First-principles data

crystal; space group; theory; result
La₂Pd₅P₂; P4/mmm, no. 123; r2SCAN; "unit cell dimension a 4.249 Å; unit-cell parameter c 9.053 Å"
Ti₂CoIn; C2/m, no. 12; PBEsol; formation energy from the elements -0.32 eV atom⁻¹